DFT results

With PBEsol+U+SOC, we obtain for hexagonal DyCd2 in P6/mmm, #191 a magnetization M of 1.8 μB per atom.
With DFT (PBEsol), we obtain for the (010) surface plane of M'-gadolinium tantalate (slab thickness = 16.4 Å) a max. atomic spin moment m_s of 6.868 μ_B.
With HSE06 hybrid DFT, we obtain for rhombohedral ordered In0.25Al0.75As0.5Sb0.5 in R3m, #160 a theoretical E_gap of 1.1 eV.
With DFT-LDA, we obtain for an ultrathin sheet of monoclinic titanium dibromide in C2/m, #12 (1-layer) a theoretical E_gap of 0.3 eV.